At the PBEsol level, MoTaW2 [P4/mmm] (on the lattice of TiTaW2) shows a resistivity from phonons at 300 K (in the basal plane) of 3.984 μΩ cm, a resistivity from phonons at 300 K (along c) of 4.050 μΩ cm, an electron-phonon coupling constant λ of 0.181 and an electrons' mean free path at 300 K of 26.62 nm.